Task: estimate the r2SCAN meta-GGA result for the Ag-Cu-Al compound AgCuAl [Imm2, orthorhombic].
Answer: average DOS within approximately ±0.2 eV of the Fermi level 0.209 states/eV per atom and mean Fermi speed 11.55 10⁵ m/s